HSE06 on r2SCAN geometries gives a metal with a share of the trapped electrons at an O vacancy (charge 0) in amorphous In-Zn oxide (In:Zn = 5:1) (remark: such values missed their lab check, which had only other elements; a learned potential made the glass; most sites may ionize in a larger cell; some sites aren't minima in HSE06; some sites include a lasting rearrangement of the glass) a size of the quadrupole coupling C_Q of ¹¹⁵In (mean over the 4 sites where it's bonded to 5 O) of 251 MHz. ωB97M-V without VV10//ωB97X-D3(BJ) predicts that gaseous AlMe2(NCO) (name: (isocyanato)dimethylaluminium) has a dipole moment of 3.06 D. GGA-PBEsol predicts that interstitial Si in Pd2Si (P-62m) (remark: the same calculation in r2SCAN missed its lab check on diffusion in compounds; a lower path may exist; the crystal distorts easily, so it may depend on the cell) has a migration barrier (in the basal plane) of 3.36 eV and an activation energy of diffusion, formation plus migration (in the basal plane, stoichiometric crystal at 300 °C) of 4.10 eV. PBEsol ΔSCF on r2SCAN+rVV10 geometries gives an O atom (in C5H13OSi; bonded to C and Si; accepting 2 H bonds from O) of the adsorbed product of the step O-SiMe2(NMe2)* + iPrOH → O-SiMe2(OiPr)* + HNMe2 (earlier: SiMe2(NMe2)2 binds at O-H and loses NMe2 as HNMe2) on SiO₂(101) (α-cristobalite, single SiOH: 4.9 nm⁻²) (θ = 0.61 nm⁻²) (remark: its lab check passed, but had no case like this; the product may have lower forms) a core-level O 1s binding energy (from the vacuum level of the adsorbate-free surface, calibrated to one measured line) of 538.19 eV and a core-level O 1s binding-energy shift (relative to the substrate's own line) of 0.25 eV. LDA predicts that wurtzite GaN with Yb on 25% of the cation sites (stress-free, one quasi-random Ga36Yb12N48 cell, single domain) (remark: not checked against measurements) has a piezoelectric constant e33 of 1.64 C/m², a piezoelectric constant e31 of -0.61 C/m², a piezoelectric constant e15 of -0.32 C/m² and a piezoelectric constant e31,f of a clamped film of -1.40 C/m². DD-RSH-CAM gives a tungsten interstitial defect in α-calcium fluoride (remark: a lower state may be missing; the guest may have taken a host atom's site; spin-orbit coupling matters here, and is left out; less sure for a partly filled d or f shell; an unsure finite-size correction; the carriers may be the host's own; a charge may not be stable; the host's gap may be too wide; this method missed its lab check) a transition level above valence band (+6/+5) of 0.75 eV and a transition level below conduction band (+6/+5) of 12.59 eV. LAK on r2SCAN geometries gives an O atom (bonded to 2 In and 2 Zn; to 1 In and 3 Zn without the defect; 2.96 Å from the defect) at an O vacancy holding two H (charge 0; as two H on metals; the missing O was bonded to 2 In and 2 Zn; nearest metals Zn at 1.9 Å, Zn at 2.3 Å, In at 2.4 Å, In at 2.6 Å and Zn at 2.7 Å) in amorphous In-Zn mixed oxide with a molar In-to-Zn ratio of 1:3 (remark: such values missed their lab check; a learned potential made the glass; includes a lasting rearrangement of the glass) a quadrupole coupling C_Q of ¹⁷O of -2.42 MHz. HSE gives interstitial oxygen in amorphous gallium zinc oxide (Ga:Zn = 1:2) (peroxide-type site, coordination in charge state 0: O_a (Ga 1.90 Å, Zn 2.08 Å), O_b (Zn 1.92 Å, Zn 1.98 Å)) (remark: a learned potential made the glass; not checked against measurements, and a related check on crystals missed; the RPA puts such levels lower in energy; one site in one model) a transition level below conduction band (0/-2) of 1.05 eV. B3LYP-D4/C-PCM gives the first transition state in the aqueous cleavage of the Ge-F bond of [GeF4-F]⁻ by water (helped by HF) (3 further explicit waters, etchant at 1 mol/L, associative path; at this point: Ge-O forms) a Ge-F distance (bond to the leaving group) of 1.791 Å, a magnitude of the imaginary frequency of 79 cm-1, a Ge-O distance (forming bond) of 3.322 Å and an angle between the forming bond and the bond to the leaving group of 80 degrees. r2SCAN+rVV10//rev-vdW-DF2 gives the surface reaction CH₄_ads → CH₃_ads + H_ads on Mo(321) with 5.4 × 10¹⁴ cm⁻² of preadsorbed C (lateral cell area: 1.11 nm²) (remark: not checked against measurements; the surface itself rearranges; the layer rearranges into a lower form than its reference; the layer has a lower arrangement that the search missed) a reaction energy (each species adsorbed separately) of -1.43 eV. r²SCAN predicts that an O atom (bonded to 2 Ga and 1 Zn; 3.65 Å from the defect) at interstitial H (charge -1; as a hydroxyl; nearest metals Ga at 2.4 Å, Ga at 2.5 Å, Ga at 2.5 Å, Ga at 2.7 Å and In at 3.3 Å) in amorphous indium gallium zinc oxide with an atomic ratio of In:Ga:Zn = 1:3:2 (remark: such values missed their lab check; a learned potential made the glass; it may ionize in a larger cell; metals trap two of the electrons, and in HSE06 such forms are almost never as stable as charge +1) has a quadrupole coupling C_Q of ¹⁷O of 3.78 MHz and a field-gradient asymmetry η of 0.70. RPBE ΔSCF on r2SCAN+rVV10 geometries predicts that a C atom (bonded to 2 H, C and S) of intact adsorbed BuSH on adsorbate-free Ir (111) facet (θ = 0.98 nm⁻²) (remark: its lab check passed, but had no case like this) has a core-level C 1s binding energy (from the Fermi level, calibrated to one measured line) of 284.80 eV.